monoclinic lutetium orthovanadate(110) surface [C2/m] by HSE06, as a correction to r²SCAN => electron affinity by HSE06 2.85 eV, ionisation energy by HSE06 7.67 eV